Calculated properties

- In-Ga-Zn oxide (amorphous, 2:1:2 metal atomic ratio), O atom (of those within 4 Å) whose 1s level changes most at an O vacancy holding two H (charge 0): LAK ΔSCF on r²SCAN geometries (remark: not checked against measurements; a learned potential made the glass; some sites include a lasting rearrangement of the glass) average O 1s binding energy shift of 7 sites with respect to the O average in the defect-free film -0.07 eV, O 1s BE shift vs. the defect-free film's O mean (lowest of 7 sites) -0.78 eV, XPS binding-energy shift of O 1s from the oxygen average in the defect-free film (highest value among 7 sites) 0.74 eV, 1σ scatter in ΔEB(O 1s) over 7 sites 0.51 eV
- bare amorphous Al2O3, O atom (bonded to H and C; donating an H bond to O) of intact adsorbed acetic acid, coverage 0.90 per nm²: PBEsol ΔSCF on r²SCAN+rVV10 geometries (remark: not checked against measurements; one small patch, and a learned potential made the glass; at best metastable, as a reacted form is lower) O 1s BE shift (ref. O bound to H and C in AcOH gas) -0.21 eV
- In-Ga-Zn oxide (amorphous, 3:2:1 metal atomic ratio), O atom (of a hydroxyl; neighbours Ga at 1.86 Å (which has 4 O), In at 2.19 Å (6 O); H at 0.995 Å; 1.0 Å from the defect) at interstitial H (charge +1; as a hydroxyl; nearest metals Ga at 2.5 Å, In at 2.7 Å, Zn at 2.8 Å, Ga at 3.1 Å and In at 3.1 Å): r²SCAN ΔSCF (remark: a learned potential made the glass; includes a lasting rearrangement of the glass; without the cell's charged background, about 0.2 eV higher per unit of positive charge) O 1s chemical shift in binding energy, referenced to the average of all O sites in the defect-free film 2.08 eV
- amorphous In-Ga oxide (In:Ga = 1:1), O atom (neighbours Ga at 1.84 Å (which has 4 O), Ga at 1.86 Å (4 O), In at 2.16 Å (5 O); 3.61 Å from the defect) at an O vacancy (charge +2; the missing O was bonded to 1 In and 2 Ga; nearest metals Ga at 1.8 Å, In at 1.9 Å, Ga at 2.9 Å, Ga at 3.2 Å and In at 3.7 Å): r²SCAN ΔSCF (remark: not checked against measurements; a learned potential made the glass; without the cell's charged background, about 0.2 eV higher per unit of positive charge) O 1s chemical shift in binding energy, referenced to the average of all O sites in the defect-free film 0.57 eV
- α-cristobalite SiO2(101) with 4.9 single silanols per nm², O atom (in HORu; bonded to H and Ru; accepting an H bond from O) of the adsorbed product of the step O-Ru(EtCp)* + H2O + H2O → O-Ru(OH)* + EtCpH + H2O (earlier: Ru(EtCp)(dmpd) binds at O-H and loses dmpd as Hdmpd; dmpd = 2,4-dimethylpentadienyl), coverage 0.61 per nm²: PBEsol ΔSCF on r²SCAN+rVV10 geometries (remark: not checked against measurements; the product may have lower forms) O 1s core-level shift with respect to O bound to 2 H atoms in gaseous H2O -2.04 eV
- h-boron nitride [P6_3/mmc, no. 194], complex of a N-on-B antisite defect and O incorporated on the N sublattice (N_B–O_N), at the measured lattice, charge +1, atom: O with 2 B at 1.38 Å, part of the defect: HSE06 ΔSCF on r²SCAN geometries (remark: such values missed their lab check) ΔEB(O 1s) relative to O_N (q = +1) -3.28 eV
- 4H-SiC substrate with its polar faces covered by nitrided SiO2, O atom (bonded to 2 Si at 1.63 to 1.64 Å with an angle of 119°; 3.6 Å from the defect's centre; 0.9 Å into the amorphous SiO2 from the interface at the Si face (0001) of 4H-SiC) at interstitial H (charge -1; 3.1 Å into the amorphous SiO2 from the interface at the Si face (0001) of 4H-SiC) in a stack: HSE06 ΔSCF (remark: atoms' shifts narrowly missed their lab check; one small model of the interface) O 1s core-level shift with respect to the mean binding energy in the interior of a-SiO2 without the defect -1.33 eV
- a-Al2O3 on a-InGaZn4O7, O atom (bonded to 2 Zn at 1.97 to 2.09 Å and 1 In at 2.18 Å; 3.8 Å from the defect's centre; 6.9 Å into the amorphous InGaZn4O7 from the interface) at N on O's site with added H (charge 0; 6.8 Å into the amorphous InGaZn4O7 from the interface) in a stack: r²SCAN ΔSCF on HSE06 geometries (remark: atoms' shifts narrowly missed their lab check; one small model of the interface; includes a wider rearrangement of the stack) O 1s binding energy shift with respect to the same atom without the defect -0.06 eV
- Ru(0001), with a quarter layer of O in hcp hollows (2×2), O atom (bonded to C and Si) of intact adsorbed Si(nPr)(OMe)3, coverage 0.57 per nm²: r²SCAN ΔSCF on r²SCAN+rVV10 geometries (remark: not checked against measurements) core-level O 1s binding-energy shift (relative to O bonded to C and Si in gaseous Si(nPr)(OMe)3, after adding the adsorbate-free surface's work function) 0.14 eV, initial-state part of the O 1s shift (relative to O bonded to C and Si in gaseous Si(nPr)(OMe)3, after adding the adsorbate-free surface's work function) 1.63 eV, final-state (screening) part of the O 1s shift (relative to O bonded to C and Si in gaseous Si(nPr)(OMe)3, after adding the adsorbate-free surface's work function) -1.49 eV
- In-Ga-Zn oxide (amorphous, 5:1:6 metal atomic ratio), O atom (of a hydroxyl; neighbours Ga at 1.96 Å (which has 5 O), In at 2.18 Å (6 O), Zn at 2.33 Å (5 O); H at 0.974 Å; 0.97 Å from the defect) at interstitial H (charge -1; as a hydroxyl; nearest metals Zn at 2.4 Å, Zn at 2.4 Å, Zn at 2.4 Å, Ga at 2.6 Å and In at 2.7 Å): r²SCAN ΔSCF (remark: a learned potential made the glass; it may ionize in a larger cell; metals trap two of the electrons, and in HSE06 such forms are almost never as stable as charge +1; includes a lasting rearrangement of the glass; without the cell's charged background, about 0.2 eV higher per unit of positive charge) O 1s chemical shift in binding energy, referenced to the average of all O sites in the defect-free film 1.77 eV
- non-crystalline InGaZnO4 formed by cooling at 3 kelvin per picosecond, O atom (of those within 4 Å) whose 1s level changes most at an O vacancy holding two H (charge 0): r²SCAN ΔSCF (remark: not checked against measurements; a learned potential made the glass; some sites include a lasting rearrangement of the glass) average O 1s binding energy shift of 8 sites with respect to the O average in the defect-free film -0.17 eV, O 1s BE shift vs. the defect-free film's O mean (lowest of 8 sites) -0.68 eV, XPS binding-energy shift of O 1s from the oxygen average in the defect-free film (highest value among 8 sites) 0.25 eV, 1σ scatter in ΔEB(O 1s) over 8 sites 0.35 eV
- amorphous Al2O3 between Mo(110) electrodes with 6.2 more O per nm², O atom (bonded to 3 Al at 1.75 to 1.94 Å; 2.4 Å from the defect's centre; 3.0 Å into the amorphous Al2O3 from the electrode's outer plane) at an O vacancy (1.2 Å outside the electrode's outer plane) in a stack: PBEsol ΔSCF on r²SCAN geometries (remark: atoms' shifts narrowly missed their lab check; one small model of the interface; the stack has a lower, rebuilt form; the shift's zero is unsure by a few tenths of an eV) O 1s CLS vs. the mean BE 3–5.5 Å from the metal in defect-free a-Al2O3 -0.62 eV, initial-state O 1s binding-energy shift with respect to the mean peak position 3–5.5 Å from the metal in amorphous Al2O3 without the defect -0.18 eV, final-state component of the O 1s CLS vs. the mean line in defect-free a-Al2O3 at 3–5.5 Å from the metal -0.44 eV